PBE0 predicts that cadmium(II) selenide (CdSe) (P42/mnm, No. 136) ((100) biaxial strain, ε_∥ = +4.5%, ε_⊥ = 0) has a calculated min. direct gap of 1.803 eV. Experiment gives unstrained CdSe (P63mc) a band gap of 1.74 eV (300 K).

DFT-r2SCAN gives langasite-type Sr3Al3Si2NbO14 a K_0 of 107 GPa.

SCAN predicts that Ca2Cd4Zn3Ga (P-4m2, No. 115) (remark: doubtful) has a density of states within about 0.2 eV of the Fermi energy of 0.402 states/eV per atom.

r2SCAN+D3(BJ) predicts that In3Al3Se2Te4 (Cm, No. 8) has a mean atomic volume of 32.1 Å^3/atom.

r2SCAN+D3(BJ) predicts that SrSb2O4 (R-3m) has a calculated E_gap of 2.32 eV.

DFT-PBEsol gives Zn7S5Se2 (C2/m) (remark: without LO-TO splitting) a highest optical phonon frequency at Γ of 273 cm-1.

DFT-PBEsol gives LaNiRuGe2 (P4/nmm, No. 129) (in the LaNiRuSn2 lattice) a density of states within about 0.2 eV of the Fermi energy of 0.586 states/eV per atom.

r2SCAN+D3(BJ) gives ScPt5Sb (P4/mmm, No. 123) (at a pressure of 4.5 GPa) a mean atomic volume of 16.7 Å^3/atom.

MACE-MPA-0 (machine-learned potential) gives ScRu2BP (Cmcm) a K_0 of 180 GPa.

DD-PBE0 gives Na2MnSnS4 (I-4, No. 82) (in the Na2MnSnSe4 lattice) a magnetic moment per atom of 0.00 μ_B/atom.

DFT-r2SCAN predicts that triiron aluminide (Fe3Al) (Fm-3m, No. 225) (+0.75% uniaxial deformation along [110]) (remark: doubtful: the cells may differ in a second way, such as a distortion that only some of them made, so their differences needn't come from the stated change) has a stress along the uniaxial loading direction (positive for tension) of -6.283 GPa.

rev-vdW-DF2 predicts that VZrPtSe6 (P3m1, No. 156) has a calculated E_gap of 0.00 eV.

DFT-r2SCAN gives TaCo2Al (Fm-3m, No. 225) ((001) in-plane biaxial strain of +1%) a magnetic moment per atom of 0.50 μ_B/atom. In the lab, unstrained TaCo2Al (L2_1, Fm-3m) shows a saturation moment per atom of 0.375 μB.

r2SCAN+rVV10 predicts that MnWS2Se2 (P-3m1) has a density of states within about 0.2 eV of the Fermi energy of 0.319 states/eV per atom, a spin polarization near the Fermi level of 23.16 % and a max. atomic spin moment m_s of 3.203 μ_B.

DFT-HSE06 predicts that Cd2Mg4S5Se (P3m1) (+1.5% shear strain between [11-20] and [0001]) has a mean nearest-neighbor separation of 2.485 Å, a distance from selenium to the closest atom in its first coordination shell of 2.573 Å and a distance from Se to its farthest first-shell neighbor of 2.602 Å.

WC predicts that Na2AgF3 (P-3m1) has a calculated min. direct gap of 1.893 eV.

MACE-MPA-0 (machine-learned potential) predicts that Nb5Ru (P4/mmm) (+1% biaxial strain in the (001) plane) has an E_strained − E_unstrained of 3.994 meV/atom and a ⟨σ_∥⟩ (tension positive) of 3.630 GPa.

DFT-r2SCAN gives NaCu2VS4 (P-42m, No. 111) (in the NaCu2VSe4 lattice) an electron effective mass of 2.84 m0.

WC gives Cu3Au-type PtNi3 ((111) in-plane biaxial strain of +1%) an orbital contribution to the magnetic moment of the most magnetic element of 0.023 μ_B.

GLLB-SC predicts that MgHg2Zn3Te6 (Pmm2, No. 25) (at a pressure of 4 GPa) has an electron effective mass of 0.09 m0.

MACE-MPA-0 (machine-learned potential) gives LiNbRhIn (F-43m, No. 216) (in the LiNbRhAl lattice) a VRH shear modulus G of 100.5 GPa, a polycrystalline Young's modulus (Hill) of 265.3 GPa, an elastic constant C11 of 339.6 GPa, an elastic constant C12 of 199.4 GPa, an elastic constant C44 of 127.9 GPa and a VRH Poisson's ratio of 0.320.

DFT-r2SCAN gives MoRuIrO6 (P-3m1) (P-3m1 order with 33% unlike pairs) (remark: not the ground state) a magnetic moment per atom of 0.22 μ_B/atom.

PET-OMat-S (machine-learned potential) predicts that In3Ga5N7Sb (Pm, No. 6) (remark: without LO-TO splitting) has a highest optical phonon frequency at Γ of 726 cm-1.

DFT-HSE06 predicts that BeHg3STe3 (Pmm2) (remark: doubtful) has a calculated E_gap of 0.39 eV.